Simulation summary

Crystal & Case & Functional & Remark & Result \\
\hline
the gas-phase dissociative ionization e⁻ + PH2(NMe2) → PH2 + NMe2⁺ + 2 e⁻ & - & ωB97M-V//ωB97X-D3(BJ) & not checked against measurements; a ground state's spin is unsure; the ion is taken intact, though it has a lower isomer & thermochemical threshold at 0 K 11.65 eV \\
gas-phase dissociation GaCl(OMe)⁻ → GaCl + OCH3⁻ & - & ωB97M-V//ωB97X-D3(BJ) & not checked against measurements & 0 K dissociation energy 2.62 eV \\
Ge & N$_\text{Ge}$–H$_\text{i}$, at the measured lattice, charge 0, C3v symmetry, local vibrational mode: the 3rd highest of 4 & DFT-r2SCAN & - & wave number within the harmonic approximation 428 cm⁻¹; vibrational wavenumber in the harmonic approximation using a cell with 64 sites and a single k point 431 cm⁻¹; harmonic wavenumber with deuterium substituted for the hydrogen atom of the defect 415 cm⁻¹; harmonic vibrational frequency with the defect's ¹⁴N replaced by ¹⁵N 416 cm⁻¹ \\
Pca2_1 HfO$_2$:(Al,Si) with 6.25% Al and 3.12% Si on the cation sublattice and 1.56% charge-compensating V_O on the O sublattice & zero pressure, one Hf$_{29}$Al$_2$SiO$_{63}$ SQS & DFT-PBEsol & not checked against measurements; uncertain, as one strain is very soft & Hill-averaged bulk modulus 196 GPa; Hill-averaged shear modulus 70 GPa \\
gaseous SiH2MeCl⁺ & doublet, cation of: chloro(methyl)silane & ωB97X-D3(BJ) & - & distance from central Si to ligand H 1.469 Å; Si-C internuclear distance 2.194 Å; Si-Cl internuclear distance 1.978 Å; C–Si–Cl interatomic angle 101 degrees; C–Si–H interatomic angle 98 degrees; Cl–Si–H interatomic angle 116 degrees \\
the gas-phase reaction MoO2(iPr-amd)2 → MoO(iPr-amd)2 + O & iPr-amd: N,N'-diisopropylacetamidinato & ωB97M(2)//PBE0-D3(BJ) & not checked against measurements; the functionals disagree widely & bond dissociation enthalpy (BDE) at 298 K 538.4 kJ mol⁻¹ \\
clean (111) surface of copper & reaction Hf(NMe2)4 → C8H23HfN4* + H* (by C-H scission; Hf(NMe2)4 = tetrakis(dimethylamido)hafnium) at a full inhibitor layer of 3-hexyne (bound by hexyne → C6H9* + ½ H2; 2.7 per nm²), less one molecule per cell,, surface cell area 1.48 nm² & rev-vdW-DF2//r²SCAN+rVV10 & not checked against measurements; the inhibitors move aside, over an unknown barrier & ΔE$_{rxn}$ (separated reactants → adsorbed products) 0.14 eV \\
asymmetric 52.2° grain boundary (3 -4 0)/(2 -11 10) (Σ75) in CsCl-type RuAl & - & r²SCAN + Landauer transport & this method missed its lab check on pure metals' clean boundaries & ASR (area-specific resistance) 1.34 fΩ m²; mean electron reflectivity seen from the (3 $\bar{4}$ 0) grain 64.5 %; mean electron reflectivity seen from the (2 $\bar{1}$1 10) grain 64.6 %; conductance per area from the Landauer formula 0.4818 ×10¹⁵ S/m² \\